Computed values

With DFT-PBEsol, we obtain for Fe2Mn [No. 139] (ε_[110] = -4.5%, uniaxial) (remark: doubtful) a length of lattice vector a of 2.409 angstrom, a lattice parameter c of 10.76 angstrom, a theoretical density of 8.882 g/cm^3, an average nearest-neighbor distance of 2.403 angstrom, a minimum first-shell distance around Fe of 2.403 angstrom and a longest Fe bond length in the first coordination shell of 2.571 angstrom.
Calculations on Hg2ZnTe3 [C2] (-2% biaxial strain in the (100) plane) with DFT-PBEsol yield a length of lattice vector a of 7.563 angstrom, a length of lattice vector b of 4.480 angstrom, a lattice parameter c of 9.839 angstrom, a theoretical density of 8.465 g/cm^3, an average nearest-neighbor distance of 2.678 angstrom and a minimum first-shell distance around Te of 2.631 angstrom.
Calculations on ScCu2InO4 [No. 12] with DFT-PBEsol yield a length of lattice vector a of 11.56 angstrom, a length of lattice vector b of 3.253 angstrom, a lattice parameter c of 5.665 angstrom, a theoretical density of 5.547 g/cm^3, an average nearest-neighbor distance of 1.897 angstrom and a β angle of the conventional unit cell of 99.58 degrees.
Calculations on Pd2NiP [No. 82] with DFT-PBE yield a length of lattice vector a of 9.547 angstrom and a lattice parameter c of 4.702 angstrom.
Calculations on SrMn3V4O12 [No. 12] with PBE+U yield a length of lattice vector a of 10.66 angstrom, a length of lattice vector b of 7.606 angstrom, a lattice parameter c of 7.463 angstrom and a β angle of the conventional unit cell of 134.1 degrees.
Calculations on ordered Ge0.125Si0.875 [No. 160] (-1% equibiaxial strain in (0001)) with DFT (LDA) yield a length of lattice vector a of 3.807 angstrom, a lattice parameter c of 37.81 angstrom, a theoretical density of 2.826 g/cm^3, an average nearest-neighbor distance of 2.337 angstrom, a minimum first-shell distance around Ge of 2.350 angstrom and a longest Ge bond length in the first coordination shell of 2.383 angstrom.
With DFT-PBE, we obtain for ordered Sn0.375Si0.125Ge0.5 [No. 8] a length of lattice vector a of 15.76 angstrom, a length of lattice vector b of 4.294 angstrom, a lattice parameter c of 7.405 angstrom, a theoretical density of 5.031 g/cm^3, an average nearest-neighbor distance of 2.545 angstrom and a β angle of the conventional unit cell of 117.3 degrees.
Calculations on AgCu5Sn2 [No. 25] (+0.8% equibiaxial strain in (001)) with DFT-r2SCAN yield a length of lattice vector a of 4.364 angstrom, a theoretical density of 9.162 g/cm^3, an average nearest-neighbor distance of 2.649 angstrom and an ε_⊥ (normal to the (001) plane) of -0.875 %.